First-principles data

gaseous MoCl2Br3, name: tribromodichloromolybdenum
functional: ωB97X-D3(BJ)
lowest Hirshfeld spin population on one Cl atom: -0.01
highest Hirshfeld spin population on one Cl atom: 0.06
lowest Hirshfeld spin population on one Br atom: 0.03
highest Hirshfeld spin population on one Br atom: 0.05